Compound & Space group & Method & net magnetic moment μ [μB per atom] \\
\hline
Be3P2 & P42/nmc & r²SCAN+rVV10 & 0.0 \\